First-principles data

compound, symmetry, functional, ΔE_f [eV per atom], lab value
Al4Zn7Ag4GeTe16, P-4, HSEsol, -0.5, -
Ti7O11N2, C2/m, HSE, -2.9, -
Er3Sb5O12, I-43m, r²SCAN, -2.4, -
AgMg3PdVO12P2, C2/c, r2SCAN+rVV10, -2.4, -
PdCd7Ag16Si8Se24S8, P1, HSEsol, -0.4, -
Mo3Ta2O14, R-3m, r2SCAN+rVV10, -2.4, -
BiGa16As15, I-43m, r²SCAN, -0.4, -
GaZn4Ir8Si3, P4/mmm, r²SCAN, -0.5, -
Ca2Sn (dicalcium stannide), Pnma, r²SCAN, -0.8, -
NiScEr, Pnma, BEEF-vdW, -0.4, -
Ir2GdSi2, I4/mmm, r²SCAN, -1.2, -
Co2Ni2BaO8, P2/m, r2SCAN+U+rVV10, -1.3, -
Zr3Sc4RbN8, P63/mmc, r²SCAN, -1.9, -
La3Ca2N4, C2/m, r²SCAN, -1.3, -
Th5N4H8, C2/c, r²SCAN, -1.2, -
Ta4Bi10AgLaO28, P1, r²SCAN, -2.0, -
Pt3Ba3Li3Cs, Cmcm, r2SCAN+rVV10, -0.5, -
PdMg9Si10P20, I-4, r²SCAN, -0.5, -
Al3AsS3, Pmm2, r2SCAN+rVV10, -1.0, -
LaYSi2B2O10, Pc, HSE, -3.1, -
KIr3O6, Cmcm, r²SCAN, -0.9, -
Mo13Sb2, I4/mmm, r²SCAN, 0.0, -
Y2W3O12 (yttrium tungstate), C2/c, HSE, -2.7, "Y2W3O12 (Pbcn): formation enthalpy -4740 kJ/mol, or -2.89 eV/atom"
W11Mg12SeO48, C2, r2SCANh, -2.5, -
Ca12SiC23, Pm, r2SCANh, -0.1, -
Sc2W5B7, Cmcm, r²SCAN, -0.6, -
La2SrO2, I4/mmm, r2SCAN+rVV10, -2.5, -
Cu16BiY7O32, P2, HSE, -1.6, -
Nb5Ti14O4N17, P3m1, r²SCAN, -1.9, -
CsAlO2 (caesium aluminate), Fd-3m, r²SCAN, -2.8, -
GaCo10B3, Fm-3m, r²SCAN, -0.1, -
orthorhombic diantimony triselenide, Pnma, r2SCAN+rVV10, -0.3, "formation enthalpy -30.5 kcal/mol (298 K, high-temperature calorimetry)"